r2SCAN+rVV10 with independent particles and HSE06's gap, where absorption reaches 1 per μm run on InSb2Se4Cl [C2/m] (remark: by direct transitions alone, 0.38 eV above the indirect gap) finished: absorption onset (α = 1 μm⁻¹) = 1.93 eV
r2SCAN+rVV10 run on calcium lanthanum sulfide [Cc, monoclinic] finished: mass density = 4.55 g cm⁻³, E_coh per atom = 5.80 eV per atom; vs experiment: CaLa2S4 (I-43d): density = 4.61 g/cm³
r²SCAN run on Lu2IrSiTe [R3m, rhombohedral] finished: Fermi velocity (RMS average) = 5.29 10⁵ m/s, intermediate plasma frequency ωp normalized to the smallest ωp = 6.0
GGA-PBEsol run on PdPtCuGa [P4/nmm, tetragonal] finished: mass density = 13.22 g cm⁻³, Fermi-level density of states = 0.26 per eV per atom
r²SCAN run on Ta2MoH2 [Cm, monoclinic] finished: net magnetic moment μ = 0.00 Bohr magnetons per atom
r2SCAN+rVV10 run on BaPt2 [P6/mmm, hexagonal] finished: mass density = 11.49 g cm⁻³, E_coh per atom = 5.62 eV per atom, Fermi-level density of states = 0.103 per eV per atom
LAK run on KSrCeSbO6 [R3, rhombohedral] finished: calculated difference between the direct and fundamental band gaps (LAK) = 0.00 eV
GGA-PBEsol run on Ba2PdTe4 [Immm], wavelength: 633, thickness: 10 finished: lowest of the three principal plasma energies = 0.37 eV, spectral width of the transparent region above the lowest plasmon frequency = 0.00 eV, optical reflectivity at a wavelength of 633 nm = 37 %, plasmonic figure of merit −ε′/ε″ at 633 nm = 0.00, CIE 1976 lightness (L*) = 65, CIE a* = 2